Calculated properties

According to PET-MAD-S 1.6 (machine-learned potential), ordered CdGe$_{0.5}$Si$_{0.5}$As$_2$ [I$\bar{4}$2m, No. 121] has a Hill shear modulus of 29.20 GPa, a Young's modulus E in the Hill approximation of 75.66 GPa, a C11 of 83.00 GPa, a C12 of 49.06 GPa, a C13 of 47.70 GPa and a C33 of 102.3 GPa.
According to PET-OMat-S (machine-learned potential), Co$_2$IrSi$_2$ [P3m1, No. 156] has a Hill shear modulus of 32.02 GPa, a Young's modulus E in the Hill approximation of 90.43 GPa, a C11 of 199.6 GPa, a C12 of 181.5 GPa, a C13 of 139.5 GPa and a C33 of 225.8 GPa.
According to PET-OMat-S (machine-learned potential), HfTa6Nb2 [P-3m1] has a Hill shear modulus of 31.33 GPa, a Young's modulus E in the Hill approximation of 88.35 GPa, a C11 of 204.0 GPa, a C12 of 147.7 GPa, a C13 of 142.2 GPa and a C33 of 201.8 GPa.
At the MACE-MPA-0 (machine-learned potential) level, Ti$_6$RuGa$_2$ [P$\bar{6}$2m, No. 189] shows a Hill shear modulus of 41.60 GPa, a Young's modulus E in the Hill approximation of 111.6 GPa, a C11 of 164.4 GPa, a C12 of 95.28 GPa, a C13 of 96.30 GPa and a C33 of 148.6 GPa.
According to hybrid DFT (HSE06), Cu3Au-type VIr$_3$ (under 2 GPa) (remark: doubtful: the k-mesh, or the interpolation on it, may be too coarse) has a Hill shear modulus of 248.4 GPa, a Young's modulus E in the Hill approximation of 611.3 GPa, a C11 of 616.1 GPa and a C12 of 258.8 GPa.
According to MACE-MPA-0 (machine-learned potential), AgCu$_2$AsSe$_3$S [Cm, No. 8] has a Hill shear modulus of 15.03 GPa, a Young's modulus E in the Hill approximation of 41.11 GPa, a ν (Hill average) of 0.368, a polycrystalline longitudinal elastic wave velocity v$_l$ of 3.679 km/s, a transverse sound velocity v$_t$ of the polycrystalline aggregate of 1.681 km/s and a θ$_D$ from elastic constants of 199.5 K.
At the PET-MAD-S 1.6 (machine-learned potential) level, Na$_3$SiH$_7$ [P4/mbm, No. 127] shows a Hill shear modulus of 13.57 GPa, a Young's modulus E in the Hill approximation of 34.90 GPa, a C11 of 37.00 GPa, a C12 of 25.10 GPa, a C13 of 15.65 GPa and a C33 of 59.34 GPa.
At the SevenNet-0+D3(BJ) (machine-learned potential) level, C6H12Cl2HgN4S3 [P-1] shows a Hill shear modulus of 5.63 GPa, a Young's modulus E in the Hill approximation of 15.26 GPa and a ν (Hill average) of 0.355.
At the DFT (PBEsol) level, Be$_3$ZnSTe$_3$ [R3m, No. 160] shows a Hill shear modulus of 38.48 GPa, a Young's modulus E in the Hill approximation of 96.09 GPa, a C11 of 120.3 GPa, a C12 of 36.55 GPa and a C13 of 33.02 GPa.
At the PET-OMat-S (machine-learned potential) level, Sr$_3$Al$_2$SnGe [Imm2, No. 44] shows a Hill shear modulus of 26.52 GPa, a Young's modulus E in the Hill approximation of 64.41 GPa, a ν (Hill average) of 0.214, a polycrystalline longitudinal elastic wave velocity v$_l$ of 4.292 km/s, a transverse sound velocity v$_t$ of the polycrystalline aggregate of 2.588 km/s and a θ$_D$ from elastic constants of 272.8 K.
At the DFT (r2SCAN) level, ordered Ge$_{0.625}$Si$_{0.375}$ [P$\bar{4}$m2, No. 115] shows a Hill shear modulus of 60.80 GPa, a Young's modulus E in the Hill approximation of 146.5 GPa, a C11 of 173.1 GPa, a C12 of 23.95 GPa and a C13 of 52.13 GPa.
At the PET-OMat-S (machine-learned potential) level, Ba$_3$Pd$_2$Cd$_2$ [Immm, No. 71] shows a Hill shear modulus of 11.39 GPa, a Young's modulus E in the Hill approximation of 29.96 GPa, a ν (Hill average) of 0.315, a polycrystalline longitudinal elastic wave velocity v$_l$ of 2.655 km/s, a transverse sound velocity v$_t$ of the polycrystalline aggregate of 1.379 km/s and a θ$_D$ from elastic constants of 142.3 K.
At the SevenNet-0 (machine-learned potential) level, Ni$_5$Ag$_3$ [Cmmm, No. 65] shows a Hill shear modulus of 37.20 GPa, a Young's modulus E in the Hill approximation of 103.2 GPa, a ν (Hill average) of 0.387, a polycrystalline longitudinal elastic wave velocity v$_l$ of 4.592 km/s, a transverse sound velocity v$_t$ of the polycrystalline aggregate of 1.971 km/s and a θ$_D$ from elastic constants of 279.4 K.
At the PET-MAD-S 1.6 (machine-learned potential) level, Zr$_3$V$_3$Ir$_2$ [Pmm2, No. 25] shows a Hill shear modulus of 47.58 GPa, a Young's modulus E in the Hill approximation of 129.2 GPa, a ν (Hill average) of 0.358, a polycrystalline longitudinal elastic wave velocity v$_l$ of 4.619 km/s, a transverse sound velocity v$_t$ of the polycrystalline aggregate of 2.175 km/s and a θ$_D$ from elastic constants of 284.9 K.
At the DFT (PBEsol) level, ordered Cs$_{0.5}$Rb$_{0.5}$Li$_2$As [Pmm2, No. 25] shows a Hill shear modulus of 12.05 GPa, a Young's modulus E in the Hill approximation of 30.14 GPa, a ν (Hill average) of 0.251, a polycrystalline longitudinal elastic wave velocity v$_l$ of 3.341 km/s and a transverse sound velocity v$_t$ of the polycrystalline aggregate of 1.928 km/s.
According to MACE-MPA-0+D3(BJ) (machine-learned potential), Ag$_2$CdSiSe$_4$ [Pmn2$_1$, No. 31] has a Hill shear modulus of 9.79 GPa, a Young's modulus E in the Hill approximation of 27.55 GPa, a ν (Hill average) of 0.407, a polycrystalline longitudinal elastic wave velocity v$_l$ of 3.370 km/s, a transverse sound velocity v$_t$ of the polycrystalline aggregate of 1.334 km/s and a θ$_D$ from elastic constants of 153.2 K.
At the PET-OMat-S (machine-learned potential) level, Zr$_2$V$_3$Cu [R$\bar{3}$m, No. 166] shows a Hill shear modulus of 37.24 GPa, a Young's modulus E in the Hill approximation of 101.7 GPa, a C11 of 166.2 GPa, a C12 of 118.3 GPa, a C13 of 83.66 GPa and a C33 of 229.2 GPa.
At the DFT (PBEsol) level, PbZnS$_2$O$_8$ [P$\bar{3}$, No. 147] (fixed BaZnS$_2$O$_8$ cell) shows a Hill shear modulus of 18.51 GPa, a Young's modulus E in the Hill approximation of 47.42 GPa, a C11 of 65.85 GPa, a C12 of 8.50 GPa and a C13 of 27.58 GPa.
At the PET-OMat-S (machine-learned potential) level, Sc6ZnSe2 [P-62m] shows a Hill shear modulus of 35.44 GPa, a Young's modulus E in the Hill approximation of 91.48 GPa, a C11 of 114.6 GPa, a C12 of 60.61 GPa, a C13 of 54.71 GPa and a C33 of 92.18 GPa.
According to PET-OMat-S (machine-learned potential), Sc$_3$FeN [Pm$\bar{3}$m, No. 221] has a Hill shear modulus of 60.02 GPa, a Young's modulus E in the Hill approximation of 148.5 GPa, a C11 of 174.4 GPa, a C12 of 53.88 GPa, a C44 of 59.87 GPa and a ν (Hill average) of 0.237.
At the hybrid DFT (HSE06) level, MnNiSe2O8 [P-3m1] (remark: not the ground state) shows a Hill shear modulus of 32.57 GPa, a Young's modulus E in the Hill approximation of 87.32 GPa, a C11 of 179.6 GPa, a C12 of 88.21 GPa, a C13 of 55.63 GPa and a C33 of 106.2 GPa.
According to DFT (r2SCAN), Co$_5$Al [P4/mmm, No. 123] (remark: doubtful: the cell is unstable against strain in DFT) has a Hill shear modulus of 103.1 GPa, a Young's modulus E in the Hill approximation of 261.4 GPa, a C11 of 263.6 GPa, a C12 of 146.1 GPa, a C13 of 151.2 GPa and a C33 of 265.9 GPa.
At the PET-OMat-S (machine-learned potential) level, Mg$_2$AsN$_3$ [Cmc2$_1$, No. 36] shows a Hill shear modulus of 71.97 GPa, a Young's modulus E in the Hill approximation of 181.5 GPa, a ν (Hill average) of 0.261, a polycrystalline longitudinal elastic wave velocity v$_l$ of 7.758 km/s, a transverse sound velocity v$_t$ of the polycrystalline aggregate of 4.412 km/s and a θ$_D$ from elastic constants of 631.0 K.
At the PET-OMat-S (machine-learned potential) level, ordered Ba$_{0.5}$Ca$_{0.5}$Mn$_2$P$_2$ [Pm, No. 6] shows a Hill shear modulus of 29.57 GPa, a Young's modulus E in the Hill approximation of 75.61 GPa, a ν (Hill average) of 0.279, a polycrystalline longitudinal elastic wave velocity v$_l$ of 4.491 km/s, a transverse sound velocity v$_t$ of the polycrystalline aggregate of 2.488 km/s and a θ$_D$ from elastic constants of 314.2 K.